Simulation summary

crystal, space group, case, theory, remark, isotropic ⁶⁹Ga hyperfine coupling a [MHz], axial ⁶⁹Ga hyperfine coupling b (A∥ = a + 2b) [MHz]
wurtzite gallium nitride, P63mc, "Zn–Fe defect pair (ZnGa–FeGa), charge -1, spin 5/2, about Cs symmetry, nucleus: Ga with 4 N at 1.94 to 1.95 Å, 3.19 Å from the atom with the most spin, mean of 2 alike, the lower in isotropic coupling's size of 2 such", r²SCAN on HSE06 geometries, the isotropic part lacks core polarization; in a test radical the isotropic part was over 25% off the all-electron value, 6.99, 0.89
beta-gallium(III) oxide, C2/m, "N–Li defect pair (NO–LiGa), charge +1, spin 1, on the Ga site with 4 O at a mean 1.84 Å and the O site with 3 Ga at a mean 1.91 Å, about C1 symmetry, nucleus: Ga with 4 O at 1.80 to 1.99 Å, 2.74 Å from the atom with the most spin", PBEsol on HSE06 geometries, the isotropic part lacks core polarization, 85.0, 8.16